Relaxed structures from a DFT study of Sc on Hf's site next to Ta on Hf's site in HfO2 (P21/c)

They can include metastable forms and reference structures, such as a clean host or a free molecule. Learned potentials proposed many of the starting structures, and made any amorphous part.

A periodic cell (Hf46O96ScTa), relaxed in r2SCAN:
144
Lattice="-4.2421 10.3633 -5.2226 4.2421 10.3633 5.2226 11.0983 -5.1817 -5.2226" pbc="T T T"
Hf 7.74 7.541 -8.901
O 6.139 6.464 -7.969
O 6.657 3.916 -7.742
O 6.665 9.121 -7.719
O 8.479 1.743 -7.01
O 3.371 6.917 -7.016
O 8.472 6.926 -7.018
Hf 5.111 2.828 -6.747
Hf -0.02 7.99 -6.743
Hf 5.121 7.963 -6.739
Hf 7.308 0.215 -6.313
Hf 2.199 5.403 -6.31
Sc 7.317 5.388 -6.313
Hf 2.212 10.582 -6.31
Hf 7.309 10.58 -6.308
O 9.033 -0.858 -6.036
O 3.921 4.327 -6.041
O 9.087 4.342 -5.963
O -1.195 9.495 -6.03
O 3.93 9.499 -6.036
O 9.041 9.521 -6.044
O 10.849 -3.85 -5.344
O 5.737 1.326 -5.335
O 10.862 1.352 -5.333
O 0.622 6.518 -5.334
O 5.767 6.525 -5.298
O 10.819 6.48 -5.32
O 0.629 11.7 -5.339
O 5.736 11.704 -5.333
O 10.846 11.7 -5.331
O 6.22 3.825 -5.102
O 1.12 9.031 -5.102
O 6.242 9.034 -5.108
O 8.059 0.887 -4.418
O 2.938 6.048 -4.411
O -2.176 11.228 -4.416
O 2.942 11.234 -4.416
O 8.046 11.221 -4.403
O 8.143 6.023 -4.347
Hf 9.77 -0.219 -4.13
Ta 9.731 4.946 -4.148
Hf 4.678 4.971 -4.149
Hf -0.457 10.148 -4.133
Hf 4.66 10.14 -4.137
Hf 9.773 10.144 -4.137
Hf 9.781 15.336 -4.118
Hf 6.849 2.369 -3.719
Hf 11.995 2.37 -3.693
Hf 6.875 7.549 -3.703
Hf 11.981 7.549 -3.708
Hf 1.763 7.551 -3.696
Hf 1.759 12.741 -3.7
Hf 6.882 12.737 -3.69
Hf 11.976 12.752 -3.692
O 8.621 3.508 -3.455
O 8.592 -1.714 -3.42
O 3.49 3.458 -3.426
O -1.635 8.649 -3.404
O 3.483 8.639 -3.417
O 8.602 8.625 -3.435
O -1.629 13.817 -3.427
O 3.487 13.818 -3.427
O 8.589 13.824 -3.425
O 10.386 6.381 -2.78
O 5.309 1.26 -2.732
O 10.409 1.269 -2.725
O 0.186 6.436 -2.721
O 5.303 6.434 -2.713
O 0.191 11.618 -2.721
O 5.303 11.613 -2.721
O 10.42 11.606 -2.72
O 5.305 16.803 -2.73
O 5.791 -1.251 -2.493
O 0.676 3.923 -2.496
O 5.807 3.926 -2.5
O 10.87 3.949 -2.53
O 0.681 9.103 -2.477
O 5.806 9.097 -2.506
O 10.904 9.088 -2.497
O 0.682 14.29 -2.502
O 5.794 14.291 -2.501
O 2.504 1.726 -1.804
O 7.623 1.742 -1.819
O 12.71 1.749 -1.79
O 2.5 6.906 -1.794
O 7.606 6.913 -1.795
O 12.697 6.918 -1.801
O 2.499 12.09 -1.8
O 7.617 12.094 -1.795
O 2.497 17.269 -1.798
Hf -0.895 2.807 -1.522
Hf 4.223 2.813 -1.526
Hf 9.344 2.802 -1.508
Hf -0.895 7.989 -1.518
Hf 4.225 7.986 -1.522
Hf 9.324 7.992 -1.525
Hf -0.922 13.156 -1.53
Hf 4.224 13.174 -1.524
Hf 1.325 0.221 -1.09
Hf 1.324 5.394 -1.084
Hf 6.436 5.398 -1.085
Hf 11.556 5.395 -1.084
Hf 1.327 10.587 -1.087
Hf 6.441 10.585 -1.093
Hf 1.319 15.76 -1.085
O 3.049 4.319 -0.81
O 8.165 4.317 -0.82
O 13.271 4.322 -0.814
O 3.039 9.492 -0.807
O 8.164 9.496 -0.816
O 3.045 14.681 -0.812
O 4.866 6.517 -0.106
O 9.98 6.518 -0.132
O 4.868 11.699 -0.116
O 0.238 3.847 0.116
O 5.361 3.849 0.111
O 10.476 3.843 0.104
O 5.358 9.029 0.108
O 10.474 9.031 0.115
O 0.241 14.193 0.11
O 5.358 14.212 0.112
O 0.247 19.394 0.103
O 0.216 9.063 0.166
O 2.062 6.042 0.821
O 7.179 6.043 0.814
O 12.281 6.042 0.813
O 2.067 11.236 0.805
O 7.176 11.224 0.81
O 2.057 16.409 0.819
Hf 3.788 4.961 1.095
Hf 8.902 4.966 1.085
Hf 3.791 10.148 1.085
Hf 8.899 10.143 1.09
Hf 3.779 15.328 1.089
Hf 6.001 7.554 1.526
Hf 11.125 7.559 1.526
Hf 6.009 12.741 1.521
O 2.609 8.644 1.802
O 7.725 8.634 1.799
O 2.606 13.813 1.798
O 4.424 6.44 2.504
O 4.429 11.622 2.496
O 4.924 9.109 2.719
Hf 3.353 7.996 3.704

A periodic cell (Hf46O96ScTa, charge -1, net moment 1 μB), relaxed in r2SCAN:
144
Lattice="-4.2421 10.3633 -5.2226 4.2421 10.3633 5.2226 11.0983 -5.1817 -5.2226" pbc="T T T"
Hf 7.749 7.551 -8.925
O 6.195 6.429 -7.923
O 6.712 3.939 -7.717
O 6.673 9.101 -7.719
O 8.486 1.713 -7.024
O 3.368 6.906 -7.018
O 8.485 6.878 -7.033
Hf 5.118 2.837 -6.74
Hf -0.017 7.99 -6.749
Hf 5.1 7.983 -6.741
Hf 7.309 0.219 -6.312
Hf 2.194 5.398 -6.3
Ta 7.315 5.423 -6.271
Hf 2.198 10.582 -6.315
Hf 7.31 10.585 -6.314
O 8.988 4.312 -6.075
O 9.032 -0.87 -6.034
O 3.907 4.312 -6.021
O -1.189 9.503 -6.044
O 3.924 9.501 -6.039
O 9.029 9.492 -6.034
O 10.852 -3.846 -5.328
O 5.744 1.344 -5.339
O 10.838 1.334 -5.331
O 0.618 6.519 -5.333
O 5.68 6.515 -5.316
O 10.868 6.542 -5.342
O 0.626 11.698 -5.336
O 5.743 11.702 -5.335
O 10.848 11.7 -5.335
O 6.245 3.857 -5.107
O 1.119 9.026 -5.115
O 6.229 9.028 -5.112
O 7.966 6.013 -4.453
O 8.042 0.844 -4.403
O 2.921 6.037 -4.397
O -2.175 11.222 -4.417
O 2.933 11.224 -4.407
O 8.049 11.227 -4.406
Sc 9.752 4.967 -4.161
Hf 9.775 -0.22 -4.133
Hf 4.663 4.967 -4.134
Hf -0.452 10.143 -4.135
Hf 9.773 10.145 -4.132
Hf 4.66 10.15 -4.138
Hf 9.78 15.331 -4.128
Hf 6.902 2.386 -3.694
Hf 11.962 2.402 -3.704
Hf 11.967 7.534 -3.7
Hf 1.753 7.555 -3.693
Hf 6.864 7.552 -3.707
Hf 1.758 12.734 -3.694
Hf 6.881 12.74 -3.695
Hf 11.991 12.741 -3.694
O 8.608 -1.742 -3.425
O 3.483 3.45 -3.42
O 8.604 3.435 -3.416
O -1.615 8.622 -3.438
O 3.487 8.633 -3.428
O 8.603 8.616 -3.44
O -1.63 13.808 -3.425
O 3.482 13.816 -3.421
O 8.61 13.826 -3.415
O 10.415 1.245 -2.722
O 5.301 1.254 -2.722
O 0.189 6.433 -2.72
O 5.294 6.44 -2.713
O 10.425 6.446 -2.705
O 0.188 11.618 -2.729
O 5.308 11.624 -2.725
O 10.412 11.627 -2.725
O 5.301 16.8 -2.72
O 5.8 -1.257 -2.502
O 0.681 3.923 -2.495
O 5.792 3.927 -2.495
O 10.943 3.898 -2.472
O 0.686 9.112 -2.509
O 5.795 9.115 -2.5
O 10.906 9.115 -2.5
O 0.677 14.285 -2.494
O 5.793 14.29 -2.491
O 2.498 1.729 -1.795
O 7.612 1.726 -1.789
O 12.732 1.721 -1.798
O 2.496 6.917 -1.792
O 7.612 6.904 -1.808
O 12.738 6.897 -1.8
O 2.497 12.089 -1.796
O 7.624 12.102 -1.794
O 2.499 17.275 -1.798
Hf -0.896 2.807 -1.527
Hf 4.223 2.809 -1.524
Hf 9.341 2.826 -1.542
Hf -0.907 8.021 -1.507
Hf 4.222 7.995 -1.523
Hf 9.347 7.969 -1.535
Hf -0.89 13.164 -1.516
Hf 4.216 13.168 -1.52
Hf 1.325 0.214 -1.088
Hf 1.316 5.408 -1.083
Hf 6.437 5.4 -1.086
Hf 11.544 5.39 -1.104
Hf 1.302 10.574 -1.073
Hf 6.454 10.586 -1.091
Hf 1.322 15.761 -1.085
O 3.046 4.323 -0.814
O 8.159 4.32 -0.804
O 13.285 4.32 -0.809
O 3.053 9.508 -0.815
O 8.172 9.502 -0.824
O 3.048 14.684 -0.814
O 4.864 6.519 -0.108
O 9.978 6.511 -0.104
O 4.873 11.698 -0.113
O 0.247 3.846 0.113
O 5.355 3.848 0.117
O 10.473 3.852 0.125
O 0.258 9.022 0.089
O 5.366 9.028 0.11
O 10.476 9.02 0.11
O 0.245 14.221 0.117
O 5.352 14.208 0.119
O 0.251 19.393 0.113
O 2.054 6.048 0.816
O 7.177 6.046 0.814
O 12.296 6.043 0.815
O 2.071 11.225 0.817
O 7.181 11.223 0.815
O 2.062 16.406 0.811
Hf 3.774 4.968 1.088
Hf 8.902 4.962 1.092
Hf 3.787 10.144 1.084
Hf 8.911 10.149 1.082
Hf 3.781 15.325 1.096
Hf 11.121 7.548 1.522
Hf 6.003 7.557 1.524
Hf 6.004 12.737 1.525
O 2.619 8.63 1.793
O 7.732 8.635 1.793
O 2.608 13.815 1.8
O 4.433 6.434 2.499
O 4.434 11.615 2.5
O 4.927 9.105 2.723
Hf 3.345 7.989 3.697

A periodic cell (Hf46O96ScTa, charge +1, net moment 1 μB), relaxed in HSEsol:
144
Lattice="-4.2175 10.3054 -5.1754 4.2175 10.3054 5.1754 11.0328 -5.1527 -5.1754" pbc="T T T"
Hf 7.7 7.515 -8.84
O 6.135 6.398 -7.861
O 6.635 3.897 -7.658
O 6.63 9.05 -7.659
O 8.437 6.847 -6.96
O 8.506 1.74 -6.934
O 3.345 6.903 -6.942
Hf 5.063 2.789 -6.683
Hf -0.029 7.941 -6.678
Hf 5.068 7.954 -6.68
Hf 7.243 5.366 -6.262
Hf 7.278 10.509 -6.254
Hf 7.266 0.205 -6.24
Hf 2.201 5.393 -6.245
Hf 2.176 10.515 -6.241
O 8.983 -0.847 -5.985
O 8.995 4.226 -6.02
O 3.914 4.316 -5.993
O -1.192 9.437 -5.954
O 8.995 9.441 -5.991
O 3.902 9.471 -5.973
O 10.795 -3.825 -5.276
O 5.706 1.328 -5.279
O 10.74 1.377 -5.34
O 0.615 6.48 -5.269
O 5.708 6.478 -5.285
O 10.744 6.469 -5.255
O 0.621 11.638 -5.28
O 5.715 11.627 -5.281
O 10.789 11.628 -5.283
O 6.196 3.822 -5.072
O 6.193 8.973 -5.072
O 1.105 8.99 -5.041
O 7.992 0.851 -4.361
O 2.907 6.004 -4.352
O 7.991 5.975 -4.383
O -2.176 11.138 -4.354
O 8.006 11.143 -4.363
O 2.905 11.164 -4.303
Hf 9.703 -0.222 -4.098
Hf 4.634 4.941 -4.095
Hf 9.72 4.949 -4.085
Hf -0.449 10.107 -4.075
Hf 4.638 10.09 -4.09
Hf 9.723 10.077 -4.102
Hf 9.716 15.245 -4.1
Hf 6.83 2.365 -3.656
Hf 11.907 2.363 -3.659
Hf 1.741 7.516 -3.654
Hf 6.838 7.508 -3.668
Hf 11.908 7.498 -3.668
Hf 1.722 12.699 -3.702
Hf 6.851 12.662 -3.68
Hf 11.909 12.665 -3.674
O 8.552 -1.72 -3.393
O 3.47 3.423 -3.404
O 8.551 3.423 -3.396
O 3.459 8.577 -3.403
O 8.558 8.566 -3.404
O -1.606 13.716 -3.404
O 3.471 13.742 -3.374
O 8.572 13.714 -3.408
O -1.609 8.56 -3.338
O 5.272 1.247 -2.686
O 10.357 1.242 -2.706
O 0.134 6.424 -2.674
O 5.272 6.406 -2.695
O 10.35 6.39 -2.676
O 0.227 11.561 -2.697
O 5.269 11.567 -2.688
O 10.403 11.553 -2.682
O 5.273 16.709 -2.685
O 5.755 -1.246 -2.467
O 0.673 3.917 -2.496
O 5.755 3.908 -2.484
O 10.848 3.906 -2.49
O 5.759 9.061 -2.491
O 10.837 9.057 -2.477
O 0.693 14.188 -2.482
O 5.796 14.229 -2.49
O 0.582 8.988 -2.439
O 2.477 1.722 -1.774
O 7.554 1.73 -1.754
O 12.641 1.731 -1.777
O 2.457 6.89 -1.769
O 7.566 6.876 -1.787
O 12.639 6.882 -1.768
O 2.541 12.002 -1.761
O 7.561 12.034 -1.779
O 2.484 17.157 -1.782
Hf -0.89 2.785 -1.516
Hf 4.191 2.794 -1.521
Hf 9.279 2.789 -1.51
Hf 9.284 7.942 -1.509
Ta -0.899 7.961 -1.506
Hf 4.186 7.959 -1.511
Hf -0.873 13.058 -1.505
Hf 4.312 13.143 -1.507
Hf 1.314 0.207 -1.077
Hf 1.302 5.367 -1.087
Hf 6.394 5.379 -1.081
Hf 11.483 5.366 -1.068
Hf 6.406 10.511 -1.071
Hf 1.304 15.663 -1.08
Sc 1.261 10.437 -1.013
O 3.026 4.315 -0.822
O 8.113 4.302 -0.808
O 13.21 4.309 -0.814
O 3.051 9.496 -0.841
O 8.124 9.454 -0.807
O 3.004 14.522 -0.797
O 4.825 6.486 -0.104
O 9.924 6.487 -0.096
O 4.859 11.656 -0.104
O 0.235 3.835 0.1
O 5.31 3.833 0.096
O 10.406 3.822 0.101
O 0.174 8.925 0.078
O 5.328 8.982 0.101
O 10.419 8.986 0.109
O 0.248 14.12 0.102
O 5.341 14.15 0.099
O 0.247 19.273 0.108
O 1.997 5.982 0.812
O 7.125 6.011 0.801
O 12.21 5.997 0.825
O 2.039 11.169 0.807
O 7.133 11.153 0.815
O 2.049 16.31 0.801
Hf 3.741 4.942 1.072
Hf 8.842 4.946 1.069
Hf 3.744 10.106 1.052
Hf 8.848 10.092 1.084
Hf 3.754 15.236 1.082
Hf 5.957 7.518 1.51
Hf 11.046 7.517 1.516
Hf 5.969 12.662 1.515
O 2.594 8.576 1.758
O 7.68 8.582 1.79
O 2.592 13.738 1.788
O 4.396 6.388 2.483
O 4.405 11.557 2.481
O 4.884 9.053 2.691
Hf 3.33 7.944 3.659

A periodic cell (Hf46O96ScTa), relaxed in HSEsol:
144
Lattice="-4.2175 10.3054 -5.1754 4.2175 10.3054 5.1754 11.0328 -5.1527 -5.1754" pbc="T T T"
Hf 7.692 7.5 -8.819
O 6.106 6.425 -7.888
O 6.617 3.897 -7.677
O 6.624 9.071 -7.657
O 8.421 1.745 -6.938
O 3.344 6.889 -6.945
O 8.414 6.896 -6.945
Hf 5.082 2.81 -6.688
Hf -0.019 7.943 -6.685
Hf 5.091 7.917 -6.68
Hf 7.263 0.212 -6.253
Hf 2.185 5.371 -6.251
Sc 7.274 5.356 -6.252
Hf 2.198 10.521 -6.252
Hf 7.264 10.519 -6.249
O 8.987 -0.842 -5.989
O 3.904 4.313 -5.994
O -1.181 9.453 -5.983
O 3.913 9.457 -5.989
O 8.995 9.48 -5.997
O 9.039 4.33 -5.915
O 10.787 -3.828 -5.288
O 5.704 1.32 -5.279
O 10.799 1.344 -5.277
O 10.754 6.44 -5.261
O 0.619 6.482 -5.277
O 0.627 11.635 -5.282
O 5.704 11.64 -5.278
O 10.784 11.636 -5.276
O 5.738 6.486 -5.245
O 6.183 3.805 -5.065
O 1.111 8.98 -5.064
O 6.203 8.982 -5.07
O 8.004 0.871 -4.37
O 2.914 6.003 -4.364
O 7.991 11.146 -4.356
O -2.17 11.155 -4.369
O 2.918 11.16 -4.368
O 8.092 5.978 -4.299
Hf 9.714 -0.216 -4.095
Hf 4.652 4.945 -4.114
Ta 9.678 4.922 -4.113
Hf -0.452 10.093 -4.097
Hf 4.634 10.086 -4.102
Hf 9.717 10.09 -4.102
Hf 9.725 15.252 -4.083
Hf 6.81 2.36 -3.683
Hf 11.923 2.358 -3.658
Hf 1.751 7.511 -3.661
Hf 6.835 7.507 -3.669
Hf 11.909 7.509 -3.671
Hf 1.747 12.672 -3.664
Hf 6.84 12.668 -3.656
Hf 11.904 12.683 -3.656
O 8.549 -1.717 -3.397
O 3.476 3.427 -3.402
O 8.577 3.478 -3.432
O -1.618 8.59 -3.38
O 3.469 8.58 -3.394
O 8.559 8.566 -3.411
O -1.613 13.727 -3.402
O 3.472 13.73 -3.403
O 8.547 13.735 -3.402
O 5.28 1.252 -2.699
O 10.35 1.262 -2.693
O 10.325 6.345 -2.747
O 0.186 6.4 -2.688
O 5.274 6.398 -2.682
O 5.273 11.548 -2.689
O 10.36 11.542 -2.688
O 0.191 11.552 -2.687
O 5.275 16.708 -2.696
O 5.756 -1.243 -2.48
O 0.67 3.902 -2.482
O 5.77 3.905 -2.485
O 10.801 3.932 -2.521
O 5.77 9.047 -2.491
O 10.838 9.04 -2.483
O 0.675 9.053 -2.463
O 0.675 14.21 -2.486
O 5.758 14.212 -2.487
O 2.483 1.728 -1.781
O 7.572 1.744 -1.795
O 12.627 1.752 -1.766
O 2.478 6.879 -1.77
O 7.555 6.886 -1.771
O 12.614 6.892 -1.776
O 2.477 12.033 -1.775
O 7.566 12.037 -1.772
O 2.475 17.184 -1.774
Hf -0.889 2.789 -1.51
Hf 4.199 2.795 -1.515
Hf 9.289 2.786 -1.499
Hf -0.89 7.943 -1.506
Hf 4.202 7.94 -1.511
Hf 9.272 7.945 -1.514
Hf -0.917 13.08 -1.518
Hf 4.2 13.098 -1.512
Hf 1.316 0.218 -1.078
Hf 1.315 5.362 -1.073
Hf 6.397 5.366 -1.073
Hf 11.486 5.363 -1.073
Hf 1.318 10.524 -1.075
Hf 6.403 10.523 -1.082
Hf 1.31 15.669 -1.074
O 3.038 4.306 -0.81
O 8.123 4.304 -0.82
O 13.201 4.311 -0.815
O 3.028 9.45 -0.808
O 8.124 9.454 -0.816
O 3.034 14.61 -0.812
O 4.839 6.481 -0.097
O 9.924 6.482 -0.122
O 4.841 11.634 -0.107
O 0.235 3.824 0.106
O 5.327 3.826 0.102
O 10.413 3.821 0.093
O 5.325 8.977 0.099
O 10.41 8.98 0.106
O 0.237 14.11 0.101
O 5.324 14.132 0.103
O 0.243 19.285 0.095
O 0.211 9.011 0.155
O 2.042 5.997 0.822
O 7.13 5.999 0.814
O 12.202 5.997 0.813
O 7.127 11.149 0.81
O 2.047 11.161 0.806
O 2.037 16.305 0.82
Hf 3.767 4.934 1.083
Hf 8.851 4.94 1.073
Hf 3.77 10.094 1.073
Hf 8.849 10.089 1.078
Hf 3.758 15.245 1.077
Hf 5.965 7.514 1.514
Hf 11.058 7.519 1.514
Hf 5.972 12.672 1.509
O 2.601 8.584 1.778
O 7.687 8.574 1.775
O 2.597 13.724 1.774
O 4.4 6.403 2.489
O 4.404 11.556 2.481
O 4.893 9.059 2.687
Hf 3.334 7.949 3.668

A periodic cell (Hf46O96ScTa, charge -1, net moment 1 μB), relaxed in HSEsol:
144
Lattice="-4.2175 10.3054 -5.1754 4.2175 10.3054 5.1754 11.0328 -5.1527 -5.1754" pbc="T T T"
Hf 7.702 7.51 -8.841
O 6.161 6.391 -7.842
O 6.664 3.92 -7.653
O 6.631 9.05 -7.657
O 8.428 1.715 -6.953
O 8.434 6.848 -6.965
O 3.341 6.879 -6.946
Hf 5.088 2.818 -6.681
Hf -0.016 7.943 -6.69
Hf 5.072 7.935 -6.682
Hf 7.264 0.215 -6.253
Hf 2.184 10.522 -6.256
Hf 7.266 10.524 -6.255
Hf 2.179 5.366 -6.242
Ta 7.269 5.393 -6.212
O 8.986 -0.852 -5.987
O 3.89 4.297 -5.975
O 8.945 4.302 -6.027
O 8.983 9.449 -5.987
O -1.176 9.461 -5.997
O 3.908 9.458 -5.992
O 10.789 -3.824 -5.272
O 5.712 1.337 -5.282
O 10.776 1.328 -5.275
O 0.616 6.483 -5.277
O 5.647 6.479 -5.259
O 10.806 6.505 -5.285
O 0.624 11.634 -5.28
O 5.711 11.637 -5.278
O 10.786 11.636 -5.278
O 6.205 3.835 -5.069
O 1.11 8.975 -5.077
O 6.192 8.976 -5.074
O 7.987 0.827 -4.355
O 2.896 5.991 -4.35
O 7.914 5.968 -4.405
O 2.91 11.15 -4.361
O -2.168 11.15 -4.371
O 7.995 11.152 -4.359
Hf 9.718 -0.217 -4.098
Hf 4.636 4.941 -4.1
Sc 9.694 4.941 -4.127
Hf -0.449 10.088 -4.1
Hf 4.634 10.095 -4.102
Hf 9.716 10.09 -4.097
Hf 9.723 15.247 -4.092
Hf 6.861 2.375 -3.659
Hf 11.891 2.39 -3.668
Hf 1.741 7.515 -3.658
Hf 6.824 7.509 -3.672
Hf 11.896 7.494 -3.664
Hf 1.747 12.665 -3.659
Hf 6.839 12.671 -3.66
Hf 11.919 12.672 -3.658
O 8.565 -1.745 -3.402
O 3.469 3.42 -3.397
O 8.561 3.408 -3.394
O -1.6 8.564 -3.415
O 3.473 8.574 -3.405
O 8.559 8.558 -3.416
O -1.613 13.721 -3.401
O 3.469 13.728 -3.397
O 8.565 13.736 -3.393
O 5.273 1.247 -2.69
O 10.356 1.237 -2.69
O 0.189 6.397 -2.687
O 5.265 6.402 -2.681
O 10.364 6.408 -2.675
O 0.19 11.552 -2.697
O 5.279 11.557 -2.692
O 10.353 11.561 -2.693
O 5.271 16.705 -2.688
O 5.764 -1.249 -2.488
O 0.675 3.902 -2.481
O 5.757 3.906 -2.481
O 10.876 3.878 -2.458
O 0.678 9.061 -2.493
O 5.759 9.064 -2.486
O 10.84 9.065 -2.486
O 0.672 14.207 -2.48
O 5.757 14.21 -2.477
O 2.476 1.73 -1.772
O 7.561 1.728 -1.766
O 12.65 1.723 -1.774
O 2.475 6.889 -1.769
O 7.559 6.877 -1.783
O 12.655 6.87 -1.775
O 2.476 12.032 -1.773
O 7.573 12.044 -1.771
O 2.477 17.19 -1.774
Hf -0.89 2.789 -1.515
Hf 4.2 2.791 -1.512
Hf 9.288 2.808 -1.531
Hf 4.198 7.949 -1.511
Hf 9.293 7.922 -1.523
Hf -0.902 7.976 -1.493
Hf -0.883 13.086 -1.504
Hf 4.193 13.092 -1.508
Hf 1.316 0.212 -1.077
Hf 1.307 5.376 -1.072
Hf 6.398 5.367 -1.074
Hf 11.475 5.358 -1.092
Hf 1.294 10.513 -1.061
Hf 6.414 10.524 -1.079
Hf 1.312 15.671 -1.073
O 3.035 4.31 -0.814
O 8.117 4.307 -0.803
O 13.214 4.307 -0.809
O 3.042 9.465 -0.815
O 8.131 9.46 -0.823
O 3.037 14.614 -0.814
O 4.838 6.484 -0.099
O 9.921 6.475 -0.095
O 4.847 11.633 -0.104
O 0.243 3.823 0.104
O 5.321 3.825 0.107
O 10.409 3.829 0.116
O 0.253 8.972 0.083
O 5.333 8.977 0.101
O 10.413 8.968 0.101
O 0.242 14.14 0.108
O 5.319 14.128 0.109
O 0.247 19.283 0.104
O 2.036 6.003 0.816
O 7.128 6.002 0.815
O 12.216 5.997 0.815
O 7.132 11.149 0.815
O 2.054 11.153 0.817
O 2.042 16.304 0.812
Hf 3.754 4.942 1.077
Hf 8.851 4.936 1.08
Hf 3.766 10.089 1.072
Hf 8.86 10.094 1.07
Hf 3.76 15.242 1.085
Hf 5.967 7.516 1.512
Hf 11.055 7.508 1.51
Hf 5.968 12.668 1.513
O 2.611 8.571 1.77
O 7.693 8.576 1.77
O 2.599 13.727 1.777
O 4.409 6.397 2.485
O 4.41 11.55 2.486
O 4.896 9.055 2.69
Hf 3.327 7.943 3.662
